Computed values

compound & symmetry & case & theory & remark & isotropic ⁹¹Zr HFCC [MHz] \\
\hline
HfO$_{4}$Zr & Pc & vacancy–W complex (VHf–WHf), polar orthorhombic phase, Hf and Zr in alternate (001) planes, charge -1, spin 1/2, about C1 symmetry, nucleus: Zr with 7 O at 2.03 to 2.30 Å, 4.17 Å from the atom with the most spin & r2SCAN on HSE06 geometries & this charge is never the stable one; the isotropic part is numerically unsure by about 3 MHz; the isotropic part lacks core polarization; in a test radical the isotropic part was over 25% off the all-electron value & -15.6 \\